DFT results

We ran GGA-PBEsol on MnRu2PtNi4 (space group No. 123) and found that its net magnetic moment μ is 0.20 Bohr magnetons per atom. We ran TM on Mo4Cr3WMn4Ga4 (space group No. 215) (remark: doubtful) and found that its net magnetic moment μ is 0.51 Bohr magnetons per atom.